DFT results

Q: What does PBEsol against the same mixture relaxed again give for HfGe (Fm-3m) (compare: mixture)?
A: The energy in PBEsol above the mixture of its competing phases is 80 meV per atom.

Q: What does PBEsol against the same mixture relaxed again give for Lu2Hf3 (Cmcm) (compare: mixture)?
A: The energy in PBEsol above the mixture of its competing phases is 26 meV per atom.

Q: What does PBEsol against the same mixture relaxed again give for CaN2Ta (Fd-3m, no. 227) (compare: mixture)?
A: The energy in PBEsol above the mixture of its competing phases is -28 meV per atom.

Task: estimate the PBEsol against the same mixture relaxed again result for Ba9Ge3N10 (P6_3/m, no. 176) (compare: mixture).
Answer: energy in PBEsol above the mixture of its competing phases 80 meV per atom

Task: estimate the PBEsol against the same mixture relaxed again result for GeMgO8V2 (C2/m, no. 12) (compare: mixture).
Answer: energy in PBEsol above the mixture of its competing phases 18 meV per atom

Task: estimate the PBEsol against the same mixture relaxed again result for TlScO3 (Ibca) (compare: mixture).
Answer: energy in PBEsol above the mixture of its competing phases 66 meV per atom

Task: estimate the PBEsol against the same mixture relaxed again result for Ag2HfTe4Tl2 (P4_2/mcm, no. 132) (compare: mixture).
Answer: energy in PBEsol above the mixture of its competing phases 47 meV per atom

Q: What does PBEsol against the same mixture relaxed again give for Ca6PtGa2 (P-62m) (compare: mixture)?
A: The energy in PBEsol above the mixture of its competing phases is 42 meV per atom.

Q: What does PBEsol against the same mixture relaxed again give for NiSbZr (Pnma, no. 62) (compare: mixture)?
A: The energy in PBEsol above the mixture of its competing phases is -8 meV per atom.

Q: What does PBEsol against the same mixture relaxed again give for OSn16Te15 (Im-3m, no. 229) (compare: mixture)?
A: The energy in PBEsol above the mixture of its competing phases is 74 meV per atom.

Q: What does PBEsol against the same mixture relaxed again give for Hf3P4Sc (Pm-3m, no. 221) (compare: mixture)?
A: The energy in PBEsol above the mixture of its competing phases is 37 meV per atom.

Task: estimate the PBEsol against the same mixture relaxed again result for As4Cs2Sc5Te6Th3 (R-3m, no. 166) (compare: mixture).
Answer: energy in PBEsol above the mixture of its competing phases 34 meV per atom

Task: estimate the PBEsol against the same mixture relaxed again result for Al4O7Pb (C2/c, no. 15) (compare: mixture).
Answer: energy in PBEsol above the mixture of its competing phases 59 meV per atom

Q: What does PBEsol against the same mixture relaxed again give for Al24OsRe23Si24 (Amm2, no. 38) (compare: mixture)?
A: The energy in PBEsol above the mixture of its competing phases is 49 meV per atom.

Task: estimate the PBEsol against the same mixture relaxed again result for AuIn3NaPb (Cmcm, no. 63) (compare: mixture).
Answer: energy in PBEsol above the mixture of its competing phases -2 meV per atom

Q: What does PBEsol against the same mixture relaxed again give for CaHf7S12 (C2/m) (compare: mixture)?
A: The energy in PBEsol above the mixture of its competing phases is 23 meV per atom.